formula  symmetry  system  functional  remark  result
ordered Mg0.5Hg0.5PbP2  I-4  -  PET-OMAD-S (machine-learned potential)  -  lowest optical phonon at the zone centre (negative if imaginary) 42.25 cm⁻¹
C10H16O5  P1  at 1 GPa  rVV10  -  lowest optical phonon at the zone centre (negative if imaginary) 69.93 cm⁻¹
NbGe7C8  P3m1  -  PET-OMat-S (machine-learned potential)  -  lowest optical phonon at the zone centre (negative if imaginary) 52.90 cm⁻¹
Au3Sr  R-3m  -  PET-OMat-S (machine-learned potential)  -  lowest optical phonon at the zone centre (negative if imaginary) 32.51 cm⁻¹
Nb4Hf3N7  C2/m  -  MACE-MPA-0 (machine-learned potential)  -  lowest optical phonon at the zone centre (negative if imaginary) 72.81 cm⁻¹
WNb3CN2  Imm2  -  PET-OMAD-S (machine-learned potential)  -  lowest optical phonon at the zone centre (negative if imaginary) 101.3 cm⁻¹
MgHgSn2P4  I-4  -  PBEsol  -  lowest optical phonon at the zone centre (negative if imaginary) 49.60 cm⁻¹
VFeCoPt  Pmmm  -  r2SCAN  doubtful  lowest optical phonon at the zone centre (negative if imaginary) 130.6 cm⁻¹
MgCaSrH6  P3m1  -  PBEsol  -  lowest optical phonon at the zone centre (negative if imaginary) -409.7 cm⁻¹; mean electronic relative permittivity 5.267; long-wavelength refractive index (mean over directions) 2.295; birefringence (extraordinary less ordinary index) 0.045
C2H4Sb4  Cc  at 4.5 GPa  PET-MAD-S 1.6+D3(BJ) (machine-learned potential)  -  lowest optical phonon at the zone centre (negative if imaginary) 49.43 cm⁻¹
Al2Mg4Y3  C2/m  -  PET-OMat-S (machine-learned potential)  -  lowest optical phonon at the zone centre (negative if imaginary) 60.69 cm⁻¹
Co6BPb2  P-62m  -  PET-OMat-S (machine-learned potential)  -  lowest optical phonon at the zone centre (negative if imaginary) 61.47 cm⁻¹